Calculated properties

Task: estimate the r²SCAN+rVV10 result for non-crystalline 63ZrO₂·37HfO₂ (remark: a learned potential made the glass).
Answer: mean Born effective charge of hafnium 5.05 e, mean Born effective charge of oxygen -2.56 e and mean Born effective charge of zirconium 5.16 e